Formula; Case; Theory; Result
gaseous ZnCpCl; name: chloro(cyclopentadienyl)zinc; ωB97M-V//ωB97X-D3(BJ); "Zn 4s AO contribution to the excess-electron MO (rearranged anion) 63 %; Cl 3p AO contribution to the excess-electron MO (rearranged anion) 11 %; C 2p AO contribution to the excess-electron MO (rearranged anion) 10 %; part of the additional electron's orbital in the structurally rearranged anion not attributable to the isolated atoms' occupied shells 14 %; RMS orbital radius r_rms of the additional electron in the rearranged negative ion 2.0 angstrom"
gaseous Zn(OAc); name: (acetato)zinc; ωB97M-V//ωB97X-D3(BJ); "Zn 4s AO contribution to the excess-electron MO (rearranged anion) 72 %; O 2p AO contribution to the excess-electron MO (rearranged anion) 17 %; part of the additional electron's orbital in the structurally rearranged anion not attributable to the isolated atoms' occupied shells 7 %; RMS orbital radius r_rms of the additional electron in the rearranged negative ion 2.1 angstrom"